We ran r2SCAN+rVV10 on the (100) face of CuMg3Hg12S16 (space group I-43m, No. 217) and found that its surface energy is 0.54 J/m2.